Simulation summary

With r²SCAN+rVV10, we obtain for a-Hf0.8Y0.11Ti0.09Ox (remark: a learned potential made the glass; this method failed its lab check; its conductivities tend to be low) a harmonic Allen-Feldman heat conductivity at 300 K of 0.845 W/(m K) and a thermal diffusivity (300 K) of 0.333 mm²/s.

Calculations on amorphous Hf48Si35Al17 oxide with r²SCAN+rVV10 (remark: a learned potential made the glass; this method failed its lab check; its conductivities tend to be low) yield a harmonic Allen-Feldman heat conductivity at 300 K of 0.700 W/(m K) and a thermal diffusivity (300 K) of 0.311 mm²/s.

Calculations on a-Ge0.32Se0.28Te0.25Sb0.15 with r²SCAN+rVV10 (remark: a learned potential made the glass; this method failed its lab check; its conductivities tend to be low) yield a harmonic Allen-Feldman heat conductivity at 300 K of 0.164 W/(m K) and a thermal diffusivity (300 K) of 0.123 mm²/s.

With r²SCAN+rVV10, we obtain for a-Te0.5S0.35P0.1As0.05 (remark: a learned potential made the glass; this method failed its lab check; its conductivities tend to be low) a harmonic Allen-Feldman heat conductivity at 300 K of 0.135 W/(m K) and a thermal diffusivity (300 K) of 0.110 mm²/s.